Computed values

Within B3LYP-D4/C-PCM, the first transition state in the aqueous oxidation of the Ge-H bond of Ge(SiH3)2F-H (a cluster model of SiGe) by H2O2 (3 further explicit waters, etchant at 1 mol/L, multistep oxidation; at this point: Ge-O forms and 2 H transfers) is found to have a magnitude of the imaginary frequency of 440 cm-1.
the transition state of the gas-phase ligand exchange GeH3Cl + SiH4 → GeH4 + SiH3Cl (singlet path) was studied in ωB97X-D3(BJ), where its magnitude of the imaginary frequency equals 327 cm-1, its Ge-Si distance (additional bond between the two reactants) equals 2.96 Å, its Ge-Si Mayer bond order (additional bond between the two reactants) equals 0.20 and its total Hirshfeld charge on the first reactant's atoms equals -0.04 e.